Simulation summary

According to DFT (r2SCAN), tetragonal In2Pt9Cr (P4/mmm, no. 123) has an electrons per atom (filled shells, Cr 3d) of 4.8, a band centre from the Fermi level (filled shells, Cr 3d) of -2.21 eV, an electrons per atom (filled shells, Pt 5d) of 9.0, a band centre from the Fermi level (filled shells, Pt 5d) of -3.35 eV, an electrons per atom (filled shells, In 5s) of 1.2 and a band centre from the Fermi level (filled shells, In 5s) of -6.53 eV.